Simulation summary

When H diffusion along the Σ7 (321)[-111] symmetric tilt grain boundary in bcc Mo is calculated with r2SCAN meta-GGA (remark: this method missed its lab check), the energy of the substitutional H above the most stable state of H there is 1.46 eV and the energy of the interstitial H above the most stable state of H there is 0.00 eV.
We ran r2SCAN meta-GGA on H diffusion along the (11-21)[1-100] symmetric tilt grain boundary in hcp Ru (remark: this method missed its lab check) and found that its energy of the substitutional H above the most stable state of H there is 1.46 eV and its energy of the interstitial H above the most stable state of H there is 0.00 eV.
When H diffusion along the Σ13 (320)[001] symmetric tilt grain boundary in fcc Cu is calculated with r2SCAN meta-GGA (remark: this method missed its lab check), the energy of the substitutional H above the most stable state of H there is 0.27 eV and the energy of the interstitial H above the most stable state of H there is 0.00 eV.